First-principles data

[r²SCAN] ordered ZnYCuAs1.5P0.5 (Cm, No. 8), biaxial ε_∥ = +1%, (001) plane: frequency of the lowest Γ-point optical mode (negative values denote imaginary frequencies) = 65.08 1/cm
[r²SCAN] ordered Cd0.25Zn0.75O (R3m, No. 160): frequency of the lowest Γ-point optical mode (negative values denote imaginary frequencies) = 40.23 1/cm, average lattice thermal conductivity at room temperature = 12.17 W/(m K), lattice thermal conductivity κ_⊥ (normal to c) at room temperature = 14.94 W/(m K), mean phonon thermal conductivity κ_ph at room temperature, excluding phonon-isotope scattering = 12.94 W/(m K)
[PBEsol] Co4PtNi (P6/mmm, No. 191), P = 9 GPa: frequency of the lowest Γ-point optical mode (negative values denote imaginary frequencies) = 51.02 1/cm
[r²SCAN] Mg3Hg3Se5Te (P3m1, No. 156): frequency of the lowest Γ-point optical mode (negative values denote imaginary frequencies) = 14.50 1/cm
[PBEsol] ordered BaZr0.5Ti0.5N2 (P4mm, No. 99), biaxial ε_∥ = +2.4%, (001) plane: frequency of the lowest Γ-point optical mode (negative values denote imaginary frequencies) = 76.25 1/cm
[PET-OMat-S (machine-learned potential)] Ta2Ge3 (I4/mmm, No. 139): frequency of the lowest Γ-point optical mode (negative values denote imaginary frequencies) = 79.95 1/cm
[SevenNet-l3i5 (machine-learned potential)] Mg4RhAu (P4/mmm, No. 123) (remark: doubtful: it relaxed to a cell whose proportions differ from the given one's by over 8%): frequency of the lowest Γ-point optical mode (negative values denote imaginary frequencies) = 57.51 1/cm
[MACE-MPA-0 (machine-learned potential)] La2Zn2I (P-6m2, No. 187): frequency of the lowest Γ-point optical mode (negative values denote imaginary frequencies) = 65.55 1/cm
[r²SCAN] TiRh7 (Fm-3m), +2% biaxial strain in the (001) plane: frequency of the lowest Γ-point optical mode (negative values denote imaginary frequencies) = 105.3 1/cm
[PBEsol] BaHfSb2O8 (C2/m, No. 12): frequency of the lowest Γ-point optical mode (negative values denote imaginary frequencies) = -39.85 1/cm, ε_∞ (isotropic average) = 3.653, direction-averaged n(0) = 1.911
[r²SCAN] MgCdO2 (R3m), +2.4% biaxial strain in the (0001) plane: frequency of the lowest Γ-point optical mode (negative values denote imaginary frequencies) = 97.56 1/cm, average lattice thermal conductivity at room temperature = 22.26 W/(m K), lattice thermal conductivity κ_⊥ (normal to c) at room temperature = 25.53 W/(m K), mean phonon thermal conductivity κ_ph at room temperature, excluding phonon-isotope scattering = 23.80 W/(m K)
[PBEsol] BaRh2As (R-3m, No. 166), in the unit cell of BaRh2Sb: frequency of the lowest Γ-point optical mode (negative values denote imaginary frequencies) = 41.60 1/cm